Calculated properties

- an O vacancy near the interface of Al2O3 on In-terminated InP(001), 5.8 Å into the amorphous Al2O3 from interface 2, the lower cation-terminated (001) face of InP against Al2O3, at a site bonded to 3 Al: DFT-HSE06 (remark: one site in one model; this method missed its lab check) E(+1/0) − E_V, with E_V of InP 1.14 eV, thermodynamic transition level (+1/0), energy below the conduction band edge of InP 0.18 eV, E(+1/0) − E_V, with E_V of amorphous Al₂O₃ 2.72 eV, (+1/0) charge transition level below the CBM of amorphous Al₂O₃ 2.72 eV